Computed values

(101) surface of α-cristobalite SiO2 with 4.9 Q³ silanols/nm², band of the Hf-O stretch of OH bonded to Hf (mixed with the Hf-O stretch of O bonded to Hf and Si; the lower in wavenumber of 2 such; one mode per cell) at the reacting site after the step Hf-O-H* + SiH(NMe2)3 → Hf-O-SiH(NMe2)2* + HNMe2 (earlier: HfCl4 binds at O-H and loses Cl as HCl, then H2O replaces the grafted group's Cl with OH, releasing HCl (three times)), in-plane cell area of 1.6 nm² / r²SCAN+rVV10 (remark: the product may have lower forms) / mean length of the stretching bonds: 2.049 Å / Cartesian force constant between the bond's two atoms (along the bond): 11.9 eV/Å²